MoSeS in P-3m1, #164 / a calculation of masses (PBEsol's bands fitted to HSE06's, without spin-orbit coupling) / complexity factor of the electrons in HSE06: 9.9 / density-of-states mass of the electrons in HSE06: 3.32 mₑ / electron mass in HSE06, in the lightest direction: 0.62 mₑ / electron mass in HSE06, in the heaviest direction: 1.08 mₑ / least vertical distance from the electrons' band to the next, near its edge, in HSE06: 0.02 eV / assured complexity factor of the electrons in HSE06: 5.7
Ga2CaN2 in P63/mmc, #194 / HSE / complexity factor of the electrons in HSE06: 1.0 / density-of-states mass of the electrons in HSE06: 0.21 mₑ / electron mass in HSE06, in the lightest direction: 0.17 mₑ / electron mass in HSE06, in the heaviest direction: 0.25 mₑ / least vertical distance from the electrons' band to the next, near its edge, in HSE06: 1.13 eV / assured complexity factor of the electrons in HSE06: 1.0
Ca3S2Br2 in R-3m, #166 / a calculation of masses (PBEsol's bands fitted to HSE06's, without spin-orbit coupling) / complexity factor of the electrons in HSE06: 7.4 / density-of-states mass of the electrons in HSE06: 2.89 mₑ / electron mass in HSE06, in the lightest direction: 0.51 mₑ / least vertical distance from the electrons' band to the next, near its edge, in HSE06: 1.14 eV / assured complexity factor of the electrons in HSE06: 7.4 / assured density-of-states mass of the electrons in HSE06: 2.89 mₑ